According to DFT (r2SCAN), hexagonal PbSrSn2O6 in P-6m2 has a lattice parameter a of 5.681 Å, a c-axis length of 5.440 Å, a density ρ of 6.860 g cm⁻³, an average distance from each atom to its closest neighbor of 2.233 Å, a distance from tin to the closest atom in its first coordination shell of 2.079 Å and a maximum first-shell bond length around tin of 2.084 Å.
According to DFT-PBE, GaAlN2 in Pmn21 has a lattice parameter a of 3.174 Å, a unit-cell edge length b of 5.498 Å, a c-axis length of 5.140 Å, a density ρ of 4.618 g cm⁻³, an average distance from each atom to its closest neighbor of 1.917 Å and a minimum pair distance r_min around Ga sites of 1.956 Å.